Simulation summary

DFT-r2SCAN predicts that a Zn atom (bonded to 4 O; 3.02 Å from the defect) at interstitial H (charge -1; as H on metal; nearest metals Ga at 1.6 Å, Zn at 2.0 Å, Ga at 2.7 Å, Ga at 2.8 Å and Zn at 3.0 Å) in amorphous InGaZnO4 generated with a cooling rate of 3 K/ps (remark: not checked against measurements; a learned potential made the glass; usually not the lowest form at this charge; without the cell's charged background, about 0.2 eV higher per unit of positive charge; with the core hole its sign may differ) has an initial-state Zn 1s binding-energy shift (relative to its element's mean in the defect-free film) of -0.06 eV and an initial-state Zn 1s binding-energy shift (relative to the same atom without the defect) of 0.03 eV.